* NaCuHfSe3 (space group Pnma): DFT (r2SCAN) elastic constant (C11) 44.9 GPa, elastic constant (C12) 15.7 GPa, elastic constant (C13) 17.8 GPa, elastic constant (C22) 118 GPa, elastic constant (C23) 26.0 GPa, elastic constant (C33) 103 GPa
* PtSiS (space group Pca21): DFT (r2SCAN) gap slope with pressure 26.4 meV/GPa, calculated gap slope with log volume -4.11 eV, calculated least direct gap slope with log volume -4.74 eV, hydrostatic bulk modulus 156 GPa
* chalcopyrite AgGaTe2: r2SCAN+rVV10 electron mass (in the ab plane) 0.097 m_e, electron mass (along c) 0.085 m_e
* Sr2PdIn6 (space group P-3m1): DFT (r2SCAN) colour CIELAB (L*) 84, colour CIELAB (a*) 3, colour CIELAB (b*) 8, colour CIELAB (C*) 9
* KH2Cl3 (space group C2/c): DFT (r2SCAN) electron effective mass 0.45 m_e
* MgCu4Ga (space group F-43m): DFT (r2SCAN) nearest neighbours (Cu–Cu) 2.42 Å, nearest neighbours (Cu–Ga) 2.84 Å, nearest neighbours (Mg–Cu) 2.84 Å
* BaMoO3(SeO3) (space group P21/c): DFT (r2SCAN) distance to the next valence band 0.00 eV
* CuZnPtO4 (space group Imma): DFT (r2SCAN) elastic constant (C44) 59.1 GPa, elastic constant (C55) 47.2 GPa, elastic constant (C66) 34.1 GPa
* Ca3GaP3 (space group Pnma): DFT (r2SCAN) volume 22.7 Å³/atom
* Ba3Au4Zn2Al2 (space group P-3m1): DFT (r2SCAN) states at the Fermi level 0.58 per eV per atom
* Hf2Nb2Pd (space group I4/mmm): DFT (r2SCAN) formation energy -0.32 eV/atom
* Co2IrO6 (space group P42/mnm): r2SCAN+U formation energy -1.04 eV/atom